Computed values

GaSiAs (space group No. 19); r2SCANh; E_form: 0.0 eV atom⁻¹
Ta4Cu2O11 (space group No. 13); r2SCAN+U; E_form: -2.7 eV atom⁻¹
tungsten sulfoselenide (space group No. 8); r2SCAN+rVV10; E_form: -0.8 eV atom⁻¹
Bi2Nd3O2 (space group No. 139); r2SCAN+rVV10; E_form: -2.3 eV atom⁻¹